Within r²SCAN, interstitial boron at the (101)/[010] symmetric tilt boundary in θ-phase CuAl<sub>2</sub> (one solute atom per 0.92 nm²) (remark: not checked against measurements; a lower structure of the clean boundary exists) is found to have an E<sub>seg</sub>,min (bulk interstitial reference in CuAl<sub>2</sub>, negative = bound) of -0.39 eV.

interstitial H at the coincidence interface of Al-terminated θ-CuAl2(001) with TiN(001) (one solute atom per 0.72 nm², matched at 1:4 surface cells, rotated by 0°, TiN strained by 0.3% and 0.3%) was studied in r²SCAN (remark: not checked against measurements; an idealized interface, with no sites tried inside the TiN), where its E<sub>seg</sub>,min (bulk interstitial reference in CuAl<sub>2</sub>, negative = bound) equals -0.47 eV.